Calculated properties

Calculations on a surface W atom (bonded to H and 10 W, and to S of the adsorbate; 0.1 Å above the adsorbate-free surface's top heavy atom) beside the adsorbed product of the step EtSH → SEt* + H* (EtSH dissociates at a bond to H) on bare W(110) surface (coverage 0.88 per nm²) with r²SCAN ΔSCF on r²SCAN+rVV10 geometries (remark: its lab check passed, but had no case like this; the product may have lower forms) yield a core-level W 4f7/2 binding energy (from the Fermi level, calibrated to one measured line) of 31.30 eV, a core-level W 4f7/2 binding-energy shift (relative to the substrate's own line) of -0.09 eV, an initial-state part of the W 4f7/2 shift (relative to the substrate's own line) of 0.08 eV and a final-state (screening) part of the W 4f7/2 shift (relative to the substrate's own line) of -0.17 eV.